Computed values

Ta(CH₃)₃Cl₂_ad → Ta(CH₃)₂Cl₂_ad + CH₃_ad on Cl-precovered TaSi₂(101̄2) (Si-term., 7.9 Cl_ad/nm²), 1.53 nm² cell by RPBE//rev-vdW-DF2 (remark: the surface itself rearranges; the layer rearranges into a lower form than its reference; counts from the reactant's rearranged layer; the top may be too high, as its layer is in a higher form than the reactant's; may include a further rebuilding of the surface; DFT didn't follow the whole path; the reactant is unbound in this method, so this means little) -> energy barrier for the surface reaction from the adsorbed initial state 1.48 eV